DFT results

| compound | symmetry | theory | excess of the least direct gap over the band gap by HSE06 with spin-orbit coupling [eV] | narrowing of HSE06's band gap by spin-orbit coupling [eV] |
|---|---|---|---|---|
| tetragonal HgBe2Te3 | I-4m2 | HSE06 with spin-orbit coupling | 0.06 | 0.31 |
| orthorhombic ordered In0.2Al0.8Sb | Imm2 | HSE06 with spin-orbit coupling | 0.21 | 0.20 |
| Li7BiS2 | P41212 | HSE06 with spin-orbit coupling | 0.00 | 0.43 |
| tetragonal CuGa2AsS2 | I-4m2 | HSE06 with spin-orbit coupling | 0.00 | 0.03 |
| Bi2Sn3Se6 | R-3m | HSE06 with spin-orbit coupling | 0.15 | 0.39 |